First-principles data

Compound & Theory & Remark & Result \\
\hline
amorphous yttrium tantalum titanium oxide (Ta/(Y+Ta+Ti) = 0.36, Ti/(Y+Ta+Ti) = 0.25) & r2SCAN+rVV10 & a learned potential made the glass; this method failed its lab check; its conductivities tend to be low & κ$_{AF}$ at 600 K 0.974 W m⁻¹ K⁻¹ \\
a-SiN (atomic ratio Si:N = 46:54, density 2.994 g/cm³) & r2SCAN+rVV10 & a learned potential made the glass; this method failed its lab check; its conductivities tend to be low & κ$_{AF}$ at 600 K 1.80 W m⁻¹ K⁻¹ \\
a-Ge–Te–S (15 at.% Ge, 15 at.% Te and 70 at.% S) & r2SCAN+rVV10 & a learned potential made the glass; this method failed its lab check; its conductivities tend to be low & κ$_{AF}$ at 100 K 0.134 W m⁻¹ K⁻¹; κ$_{AF}$ at 150 K 0.144 W m⁻¹ K⁻¹; κ$_{AF}$ at 200 K 0.149 W m⁻¹ K⁻¹; κ$_{AF}$ at 250 K 0.152 W m⁻¹ K⁻¹; κ$_{AF}$ at 400 K 0.155 W m⁻¹ K⁻¹; κ$_{AF}$ at 500 K 0.156 W m⁻¹ K⁻¹ \\
amorphous La73Hf27 oxide & r2SCAN+rVV10 & a learned potential made the glass; this method failed its lab check; its conductivities tend to be low & κ$_{AF}$ at 100 K 0.421 W m⁻¹ K⁻¹; κ$_{AF}$ at 150 K 0.551 W m⁻¹ K⁻¹; κ$_{AF}$ at 200 K 0.637 W m⁻¹ K⁻¹; κ$_{AF}$ at 250 K 0.693 W m⁻¹ K⁻¹; κ$_{AF}$ at 400 K 0.775 W m⁻¹ K⁻¹; κ$_{AF}$ at 500 K 0.798 W m⁻¹ K⁻¹ \\
a-Ge–Te–Se (6 at.% Ge, 83 at.% Te and 11 at.% Se) & r2SCAN+rVV10 & a learned potential made the glass; this method failed its lab check; its conductivities tend to be low & κ$_{AF}$ at 100 K 0.133 W m⁻¹ K⁻¹; κ$_{AF}$ at 150 K 0.137 W m⁻¹ K⁻¹; κ$_{AF}$ at 200 K 0.138 W m⁻¹ K⁻¹; κ$_{AF}$ at 250 K 0.139 W m⁻¹ K⁻¹; κ$_{AF}$ at 400 K 0.140 W m⁻¹ K⁻¹; κ$_{AF}$ at 500 K 0.140 W m⁻¹ K⁻¹ \\
a-As–Sb–Se (25 at.% As, 14 at.% Sb and 61 at.% Se) & r2SCAN+rVV10 & a learned potential made the glass; this method failed its lab check; its conductivities tend to be low & κ$_{AF}$ at 600 K 0.152 W m⁻¹ K⁻¹ \\
a-As–Te–Se (23 at.% As, 16 at.% Te and 61 at.% Se) & r2SCAN+rVV10 & a learned potential made the glass; this method failed its lab check; its conductivities tend to be low & κ$_{AF}$ at 600 K 0.145 W m⁻¹ K⁻¹ \\
a-B$_{0.421}$C$_{0.579}$:H (5 at.% H, density 2.944 g/cm³) & r2SCAN+rVV10 & a learned potential made the glass; the glass is under strong stress; this method failed its lab check; its conductivities tend to be low & κ$_{AF}$ at 100 K 0.450 W m⁻¹ K⁻¹; κ$_{AF}$ at 150 K 0.873 W m⁻¹ K⁻¹; κ$_{AF}$ at 200 K 1.30 W m⁻¹ K⁻¹; κ$_{AF}$ at 250 K 1.68 W m⁻¹ K⁻¹; κ$_{AF}$ at 400 K 2.46 W m⁻¹ K⁻¹; κ$_{AF}$ at 500 K 2.76 W m⁻¹ K⁻¹ \\